{"compound": "Au4Sn3GeAs4", "space_group": "P1", "method": "DFT (LDA)", "remark": "doubtful: it includes the strain energy of another functional's geometry", "AuSnAs–AuGeAs mixing energy (C2 endmembers as reference) [meV per atom]": 7.012}